Computed values

InGaZnO4 quenched into the amorphous state at 270 K ps⁻¹, Ga atom (bonded to 5 O; 3.59 Å from the defect) at interstitial H (charge -1; as H on metal; nearest metals Ga at 1.7 Å, In at 2.3 Å, Ga at 2.5 Å, Ga at 2.6 Å and Zn at 3.1 Å) / DFT-r2SCAN (remark: such values missed their lab check; a learned potential made the glass; usually not the lowest form at this charge) / quadrupole coupling C_Q of ⁷¹Ga 15.4 MHz / field-gradient asymmetry η 0.87
amorphous Ga2O3, Ga atom (bonded to 4 O; 3.62 Å from the defect) at an O vacancy holding two H (charge +2; as one H on metal and a hydroxyl; the missing O was bonded to 3 Ga; nearest metals Ga at 1.8 Å, Ga at 1.8 Å, Ga at 2.6 Å, Ga at 3.1 Å and Ga at 3.5 Å) / LAK on r²SCAN geometries (remark: such values missed their lab check; a learned potential made the glass) / quadrupole coupling C_Q of ⁷¹Ga -13.4 MHz
amorphous In-Ga-Zn-O (In:Ga:Zn = 2:1:1), Ga atom (bonded to 4 O; 3.61 Å from the defect) at interstitial H (charge +1; as a hydroxyl; nearest metals Ga at 2.4 Å, In at 2.7 Å, In at 2.8 Å, Ga at 2.9 Å and Zn at 3.0 Å) / DFT-r2SCAN (remark: such values missed their lab check; a learned potential made the glass) / quadrupole coupling C_Q of ⁷¹Ga -18.9 MHz / field-gradient asymmetry η 0.52
amorphous In-Ga-Zn oxide (In:Ga:Zn = 1:2:1), Ga atom (bonded to 4 O; 3.38 Å from the defect) at an O vacancy holding two H (charge 0; as two H on metals; the missing O was bonded to 1 In, 2 Ga and 1 Zn; nearest metals Ga at 1.8 Å, Ga at 2.1 Å, In at 2.1 Å, Zn at 2.6 Å and Zn at 3.6 Å) / HSE06 on r²SCAN geometries (remark: such values missed their lab check; a learned potential made the glass) / quadrupole coupling C_Q of ⁷¹Ga -8.3 MHz
amorphous In-Ga-Zn-O (In:Ga:Zn = 4:2:3), Ga atom (bonded to 4 O at 1.83 to 1.89 Å), quenched structure 2, no defects / DFT-r2SCAN (remark: such values missed their lab check; a learned potential made the glass) / quadrupole coupling C_Q of ⁷¹Ga -15.4 MHz / field-gradient asymmetry η 0.55